DFT results

When rhombohedral Ra2MnB6O12 [R-3] is calculated with r2SCAN+U, the Weiss temperature θ_W is -0.57 K.

We ran r2SCAN meta-GGA on cubic lutetium pyrogermanate and found that its abs(C_Q) for Ge is 8.97 MHz and its highest pure quadrupole resonance frequency of germanium is 1.50 MHz.

When Ti2Mn3Ga [P63/mmc] is calculated with r2SCAN meta-GGA, the imaginary part of the interband dielectric function at 3 eV is 17 and the imaginary part of the interband dielectric function at 5 eV is 7.6.

We ran r2SCAN+U on monoclinic Na2CrF4 [P2_1/c] and found that its Curie temperature T_C is 7.9 K, its T_MFA is 16 K, its Weiss temperature θ_W is 16 K, its width of the magnon spectrum is 3.8 meV, its spin wave stiffness D is 3.8 meV Å² and its magnetic exchange stiffness (A_ex) is 0.07 pJ/m. When it is measured, the Curie-Weiss temperature is 0 K.